Simulation summary

| Compound | Case | Functional | Remark | Result |
|---|---|---|---|---|
| protonation of adsorbed acac by H₂O₂* to form Hacac* and OOH* on Rh(111) | Hacac: acetylacetone (enol), acac: acetylacetonate | optB88-vdW//rev-vdW-DF2 | not checked against measurements; a bond is so stretched that an adsorbate may be little more than its pieces | ΔE_rxn (species adsorbed separately) -0.13 eV |
| clean TiN (100) facet | reaction [C4H9S]* + MoOCl4 → Cl* + [C4H9S]MoOCl3 at a full inhibitor layer of butanethiol (bound by BuSH → C4H9S* + ½ H2; 5.6 per nm²), 1.78 nm² cell | optB88-vdW//r2SCAN+rVV10 | not checked against measurements; other bonds change too; the reference layer relaxed to a lower form | energy of the separated products relative to the separated reactants 1.32 eV |
| the reaction CCHCHCCCHC* → CHCHCCCHC* + C* on Ir(211) | - | RPBE//rev-vdW-DF2 | not checked against measurements | ΔE_rxn (species adsorbed separately) -0.21 eV |
| otherwise H-terminated 4H-SiC(0001) with bilayer steps | reaction C2H2(g) → C2H2* (addition to dangling bonds; one C atom bonds to each site) at an atom of a step's edge and the lower terrace's nearest (bare C and bare Si), 2.62 nm² cell | r2SCAN+rVV10 | not checked against measurements | energy change on going from the separated reactants to the product -4.86 eV |
| AlBrI(ads) → AlBr(ads) + I(ads) on Al-terminated γ-TiAl(110) | - | r2SCAN+rVV10//rev-vdW-DF2 | this method puts whole depositions too far uphill; the slab's lower magnetic state isn't used | ΔE_rxn (species adsorbed separately) 0.19 eV |
| decomposition of adsorbed CH₂C to adsorbed CH₂ and adsorbed atomic carbon over the Mo/N-terminated (001) surface of β-Mo₂N | - | rev-vdW-DF2 | not checked against measurements | ΔE_rxn (species adsorbed separately) -0.21 eV |
| pristine W(110) | reaction Ta(NMe2)5 → Ta(NMe2)4* + NMe2* (Ta(NMe2)5 = pentakis(dimethylamido)tantalum), 1.13 nm² cell | RPBE//r2SCAN+rVV10 | not checked against measurements | reaction energy to the adsorbed products relative to the separated reactants (annealed surface) -0.12 eV |
| the reaction RuCl2(CO)3* + AlCl2* → RuCl(CO)3* + AlCl3* on Al-terminated RuAl(100) | - | r2SCAN+rVV10//rev-vdW-DF2 | this method puts whole depositions too far uphill | ΔE_rxn (species adsorbed separately) -1.35 eV |